[r²SCAN+rVV10] C12H12Br2CdN2 [C2/c]: G = 7.0 GPa, elastic modulus = 18.5 GPa, ν = 0.32, density = 2.36 g/cm^3, modulus of hydrostatic compression = 16.1 GPa, universal anisotropy factor AU = 2.8
[DFT-r2SCAN] AlB2-type VB2: G = 256 GPa, elastic modulus = 597 GPa, ν = 0.16, density = 5.18 g/cm^3, modulus of hydrostatic compression = 293 GPa, universal anisotropy factor AU = 0.12 [experiment: Young's modulus = 510 GPa, density = 5.1 g/cm³ (AlB2 type, X-ray density), bulk modulus = 286 GPa]
[r²SCAN+U+rVV10] CsVBr3 [P6_3/mmc]: G = 9.6 GPa, elastic modulus = 24.8 GPa, ν = 0.29, density = 4.54 g/cm^3, modulus of hydrostatic compression = 19.6 GPa, universal anisotropy factor AU = 1.3
[r²SCAN+rVV10] NH4NaPO3F·H2O [Pc]: G = 14.7 GPa, elastic modulus = 38.9 GPa, ν = 0.32, density = 2.02 g/cm^3, modulus of hydrostatic compression = 35.8 GPa, universal anisotropy factor AU = 0.49
[DFT-r2SCAN] Mn3Ta2Se8 [Pbam]: G = 19.0 GPa, elastic modulus = 45.5 GPa, ν = 0.20, density = 6.36 g/cm^3, modulus of hydrostatic compression = 21.2 GPa, universal anisotropy factor AU = 2.0
[DFT-r2SCAN] Ti8PdSn2 [C2/m]: G = 46.1 GPa, elastic modulus = 122 GPa, ν = 0.32, density = 6.21 g/cm^3, modulus of hydrostatic compression = 115 GPa, universal anisotropy factor AU = 1.5
[DFT-r2SCAN] Sr6PdZn5 [Cmmm]: G = 16.8 GPa, elastic modulus = 42.6 GPa, ν = 0.27, density = 4.65 g/cm^3, modulus of hydrostatic compression = 30.7 GPa, universal anisotropy factor AU = 0.14
[DFT-r2SCAN] Sc5Cu4In [P4/mmm]: G = 44.7 GPa, elastic modulus = 115 GPa, ν = 0.29, density = 5.47 g/cm^3, modulus of hydrostatic compression = 90.3 GPa, universal anisotropy factor AU = 0.44
[DFT-r2SCAN] CrAsTe [Pca2_1]: G = 54.0 GPa, elastic modulus = 131 GPa, ν = 0.21, density = 6.45 g/cm^3, modulus of hydrostatic compression = 76.1 GPa, universal anisotropy factor AU = 0.11
[DFT-r2SCAN] La2ZnN2 [I4/mmm]: G = 63.1 GPa, elastic modulus = 158 GPa, ν = 0.25, density = 6.83 g/cm^3, modulus of hydrostatic compression = 106 GPa, universal anisotropy factor AU = 0.14
[DFT-r2SCAN] BaPdAlSi2 [I-4m2]: G = 47.4 GPa, elastic modulus = 119 GPa, ν = 0.26, density = 5.39 g/cm^3, modulus of hydrostatic compression = 81.3 GPa, universal anisotropy factor AU = 0.19
[DFT-r2SCAN] Pd4Au3 [Immm]: G = 35.4 GPa, elastic modulus = 99.4 GPa, ν = 0.40, density = 15.1 g/cm^3, modulus of hydrostatic compression = 171 GPa, universal anisotropy factor AU = 3.7
[DFT-r2SCAN] BiGa2OF7 [Imm2]: G = 18.1 GPa, elastic modulus = 49.9 GPa, ν = 0.38, density = 5.30 g/cm^3, modulus of hydrostatic compression = 65.2 GPa, universal anisotropy factor AU = 25
[DFT-r2SCAN] Hf2Pd [I4/mmm]: G = 57.4 GPa, elastic modulus = 152 GPa, ν = 0.32, density = 13.3 g/cm^3, modulus of hydrostatic compression = 142 GPa, universal anisotropy factor AU = 0.92
[DFT-r2SCAN] Ba6PtCu [R-3]: G = 7.3 GPa, elastic modulus = 18.4 GPa, ν = 0.26, density = 4.36 g/cm^3, modulus of hydrostatic compression = 12.5 GPa, universal anisotropy factor AU = 0.35
[r²SCAN+rVV10] CsMgAuS2 [Cmme]: G = 13.1 GPa, elastic modulus = 34.0 GPa, ν = 0.30, density = 5.24 g/cm^3, modulus of hydrostatic compression = 27.8 GPa, universal anisotropy factor AU = 0.85
[r²SCAN+rVV10] KNaCdSnS4 [I-4]: G = 11.5 GPa, elastic modulus = 30.6 GPa, ν = 0.33, density = 3.37 g/cm^3, modulus of hydrostatic compression = 25.6 GPa, universal anisotropy factor AU = 1.8
[r²SCAN+U] MnGa2MoO8 [Cmmm]: G = 103 GPa, elastic modulus = 265 GPa, ν = 0.28, density = 5.69 g/cm^3, modulus of hydrostatic compression = 188 GPa, universal anisotropy factor AU = 2.2
[r²SCAN+rVV10] Ba8AgAu3 [R-3m]: G = 5.5 GPa, elastic modulus = 14.4 GPa, ν = 0.31, density = 5.18 g/cm^3, modulus of hydrostatic compression = 12.1 GPa, universal anisotropy factor AU = 0.45
[r²SCAN+U] Zn3V4(PO4)6 [P-1]: G = 64.2 GPa, elastic modulus = 167 GPa, ν = 0.30, density = 3.95 g/cm^3, modulus of hydrostatic compression = 136 GPa, universal anisotropy factor AU = 0.43
[DFT-r2SCAN] Pd3Pt2Ga2 [C2/m]: G = 34.4 GPa, elastic modulus = 97.1 GPa, ν = 0.41, density = 13.5 g/cm^3, modulus of hydrostatic compression = 176 GPa, universal anisotropy factor AU = 4.9
[DFT-r2SCAN] MgBe2N2 [P-3m1]: G = 182 GPa, elastic modulus = 418 GPa, ν = 0.15, density = 3.09 g/cm^3, modulus of hydrostatic compression = 198 GPa, universal anisotropy factor AU = 0.21
[r²SCAN+rVV10] CaAg2F6 [P-1]: G = 26.4 GPa, elastic modulus = 70.5 GPa, ν = 0.33, density = 5.08 g/cm^3, modulus of hydrostatic compression = 68.6 GPa, universal anisotropy factor AU = 0.80
[DFT-r2SCAN] Ti3Ir3Al2 [R3m]: G = 117 GPa, elastic modulus = 296 GPa, ν = 0.26, density = 11 g/cm^3, modulus of hydrostatic compression = 208 GPa, universal anisotropy factor AU = 0.09